Computed values

formula & system & method & remark & ¹⁷O quadrupole coupling constant (C_Q) [MHz] \\
\hline
melt-quenched amorphous InGaZnO$_4$ (quench rate 270 K/ps) & O atom (bonded to 2 In and 1 Ga; 3.11 Å from the defect) at interstitial H (charge -1; as a hydroxyl; nearest metals Ga at 2.4 Å, In at 2.5 Å, Zn at 2.5 Å, In at 2.8 Å and In at 2.8 Å) & HSE06 on r2SCAN geometries & such values missed their lab check; a learned potential made the glass; metals trap two of the electrons, and in HSE06 such forms are almost never as stable as charge +1; includes a lasting rearrangement of the glass & 6.17 \\